Simulation summary

1. Ag$_{4}$Al$_{5}$ (space group P$\bar{1}$, #2), (100) surface, slab thickness = 4.0 Å: HSE mean density of states in a window of roughly ±0.2 eV centred on E$_{F}$ 0.395 states/eV per atom
2. LaRh$_{2}$ (space group P6$_{3}$/mmc, #194), (10$\bar{1}$0) surface, slab thickness = 4.6 Å: r2SCAN+SOC mean density of states in a window of roughly ±0.2 eV centred on E$_{F}$ 1.251 states/eV per atom
3. MoSe$_{4}$V (space group Pm, #6), ultrathin sheet, 2 ML: LDA mean density of states in a window of roughly ±0.2 eV centred on E$_{F}$ 0.666 states/eV per atom
4. Pd$_{7}$Pt$_{3}$ (space group C2/m, #12): r2SCAN+SOC mean density of states in a window of roughly ±0.2 eV centred on E$_{F}$ 1.633 states/eV per atom
5. CMg$_{2}$Ni$_{4}$ (space group I4$_{1}$/amd, #141), (001) surface, slab thickness = 5.6 Å: r²SCAN mean density of states in a window of roughly ±0.2 eV centred on E$_{F}$ 0.773 states/eV per atom
6. AgAuIn$_{4}$ (space group P4/mmm, #123), (101) surface, slab thickness = 15.1 Å: r2SCAN+SOC mean density of states in a window of roughly ±0.2 eV centred on E$_{F}$ 0.408 states/eV per atom
7. IrRhW$_{2}$ (space group I4/mmm, #139), (100) surface, slab thickness = 9.7 Å: r²SCAN mean density of states in a window of roughly ±0.2 eV centred on E$_{F}$ 0.728 states/eV per atom
8. Ca$_{3}$Ge$_{4}$Ir$_{2}$ (space group C2/m, #12), (010) surface, slab thickness = 4.3 Å: optB88-vdW (remark: doubtful) mean density of states in a window of roughly ±0.2 eV centred on E$_{F}$ 0.513 states/eV per atom
9. Rh$_{2}$Ta (space group Cmmm, #65): r2SCAN+rVV10 mean density of states in a window of roughly ±0.2 eV centred on E$_{F}$ 0.452 states/eV per atom
10. Fe$_{7}$Ni$_{3}$, film, in (100) orientation,, approximately 13 Å thick, {110} in cubic notation, with cobalt replacing the outermost iron: GGA-PBEsol mean density of states in a window of roughly ±0.2 eV centred on E$_{F}$ 1.137 states/eV per atom, spin polarization near E$_{F}$ -34.47 %, largest atomic spin magnetic moment 2.517 Bohr magnetons
11. InMgPt (space group I4mm, #107), (100) surface, slab thickness = 13.9 Å: r²SCAN mean density of states in a window of roughly ±0.2 eV centred on E$_{F}$ 0.245 states/eV per atom
12. Si$_{2}$TaZr$_{3}$ (space group Fmm2, #42), (110) surface, slab thickness = 11.3 Å: GGA-PBEsol mean density of states in a window of roughly ±0.2 eV centred on E$_{F}$ 0.733 states/eV per atom
13. Nb$_{3}$Se$_{2}$ (space group I4/mmm, #139), ultrathin sheet, 1L nanosheet: HSE06+D3(BJ) mean density of states in a window of roughly ±0.2 eV centred on E$_{F}$ 0.281 states/eV per atom
14. NiSc$_{3}$Zn$_{2}$ (space group Cmmm, #65): optB88-vdW mean density of states in a window of roughly ±0.2 eV centred on E$_{F}$ 0.723 states/eV per atom
15. CuPd6AuSn4 (space group P-3m1), (10-10) surface, 7.8 Å film: rev-vdW-DF2 (remark: doubtful) mean density of states in a window of roughly ±0.2 eV centred on E$_{F}$ 0.489 states/eV per atom
16. Ga$_{2}$IrSc (space group Cmcm, #63), (110) surface, slab thickness = 3.8 Å: r2SCAN+rVV10 (remark: doubtful) mean density of states in a window of roughly ±0.2 eV centred on E$_{F}$ 0.487 states/eV per atom
17. AlIn$_{3}$Sb$_{4}$ (space group C2/m, #12): SCAN+rVV10 mean density of states in a window of roughly ±0.2 eV centred on E$_{F}$ 0.558 states/eV per atom
18. Au$_{5}$MgSr (space group I$\bar{4}$m2, #119), (100) surface, slab thickness = 7.1 Å: HSE12 mean density of states in a window of roughly ±0.2 eV centred on E$_{F}$ 0.252 states/eV per atom
19. YCo2Ge2 (space group P4/nmm): HSE mean density of states in a window of roughly ±0.2 eV centred on E$_{F}$ 0.547 states/eV per atom
20. Br$_{6}$Fr$_{2}$Nb (space group Fm$\bar{3}$m, #225): r2SCAN+SOC mean density of states in a window of roughly ±0.2 eV centred on E$_{F}$ 1.216 states/eV per atom
21. MgS$_{4}$Y$_{8}$ (space group I4/m, #87), (101) surface, slab thickness = 7.3 Å: r²SCAN mean density of states in a window of roughly ±0.2 eV centred on E$_{F}$ 0.763 states/eV per atom
22. BLaNRh (space group P4/nmm, #129), (001) surface, slab thickness = 14.9 Å: r2SCAN+SOC mean density of states in a window of roughly ±0.2 eV centred on E$_{F}$ 0.223 states/eV per atom
23. GdP, (001) film, about 8 Å thick, with Zr for the outermost Gd: GGA-PBEsol mean density of states in a window of roughly ±0.2 eV centred on E$_{F}$ 0.424 states/eV per atom, spin polarization near E$_{F}$ -7.35 %, largest atomic spin magnetic moment 6.779 Bohr magnetons
24. Au$_{2}$NiSn$_{4}$ (space group C2/m, #12), (001) surface, slab thickness = 5.8 Å: r2SCAN+rVV10 (remark: doubtful) mean density of states in a window of roughly ±0.2 eV centred on E$_{F}$ 0.492 states/eV per atom
25. CuGaY$_{2}$, film, in (110) orientation,, ca. 7 Å thick, outermost gallium exchanged for aluminum: HSE mean density of states in a window of roughly ±0.2 eV centred on E$_{F}$ 0.470 states/eV per atom
26. Hf2CrN3 (space group Immm), (001) surface, 9.2 Å film: PBEsol+SOC mean density of states in a window of roughly ±0.2 eV centred on E$_{F}$ 0.351 states/eV per atom, largest atomic spin magnetic moment 2.535 Bohr magnetons, largest magnitude of the atomic orbital moment μ$_{L}$ 0.014 Bohr magnetons
27. SnGeSe3 (space group P-31m): vdW-DF3-opt2 mean density of states in a window of roughly ±0.2 eV centred on E$_{F}$ 0.438 states/eV per atom
28. NbCrGaC (space group P63mc), (11-20) surface, 7.5 Å film: r²SCAN mean density of states in a window of roughly ±0.2 eV centred on E$_{F}$ 0.525 states/eV per atom, spin polarization near E$_{F}$ 32.29 %, largest atomic spin magnetic moment 2.696 Bohr magnetons
29. FeB-type GeZr, (110) surface, slab thickness = 5.1 Å: r2SCAN+D3(BJ) mean density of states in a window of roughly ±0.2 eV centred on E$_{F}$ 0.602 states/eV per atom
30. In$_{2}$Te (space group C2/m, #12), (001) surface, slab thickness = 18.5 Å: HSE mean density of states in a window of roughly ±0.2 eV centred on E$_{F}$ 0.277 states/eV per atom
31. CoGaPtTi, film, in (100) orientation,, thickness ≈ 10 Å: r²SCAN mean density of states in a window of roughly ±0.2 eV centred on E$_{F}$ 0.687 states/eV per atom
32. GeIrSe, film, in (001) orientation,, film thickness ~14 Å, plane indexed on the ordered lattice, S replacing the outermost Se atoms: GGA-PBEsol mean density of states in a window of roughly ±0.2 eV centred on E$_{F}$ 0.240 states/eV per atom